First-principles data

Calculations on C on Si's site next to Sn on Si's site in α-quartz SiO2 [P3221] (charge +1, spin 1/2, about C1 symmetry, nucleus: O with 2 Si at 1.60 to 1.62 Å, 2.56 Å from the atom with the most spin) with r2SCAN on HSE06 geometries yield a quadrupole coupling eQVzz/h of ¹⁷O of -4.86 MHz and a net spin on the atom (in its Voronoi cell) of 0.069 electrons.
With r2SCAN on HSE06 geometries, we obtain for a complex of N replacing O and an interstitial H atom in rutile SnO₂ (charge +1, spin 1/2, about Cs symmetry, nucleus: O with 3 Sn at 2.05 to 2.09 Å, 2.9 Å from the atom with the most spin, mean of 2 alike) (remark: a lower, rearranged state exists) a quadrupole coupling eQVzz/h of ¹⁷O of 6.28 MHz and a net spin on the atom (in its Voronoi cell) of 0.016 electrons.
Calculations on a complex of Mg replacing Hf and a vacant O site in monoclinic HfO₂ (charge +1, spin 1/2, on the O site with 3 Hf at a mean 2.08 Å, about C1 symmetry, nucleus: O with 3 Hf at 2.04 to 2.17 Å, 2.58 Å from the atom with the most spin) with r2SCAN on HSE06 geometries (remark: this charge is never the stable one; the sign means little, as η is near 1) yield a quadrupole coupling eQVzz/h of ¹⁷O of 1.45 MHz.
Calculations on Ge on Al's site in α-Al2O3 [R-3c] (charge 0, spin 1/2, about C3 symmetry, nucleus: O with 3 Al at 1.85 to 1.97 Å and 1 Ge at 2.12 Å, 2.12 Å from the atom with the most spin, mean of 3 alike) with r2SCAN on HSE06 geometries (remark: this charge is never the stable one) yield a quadrupole coupling eQVzz/h of ¹⁷O of 2.25 MHz and a net spin on the atom (in its Voronoi cell) of 0.060 electrons.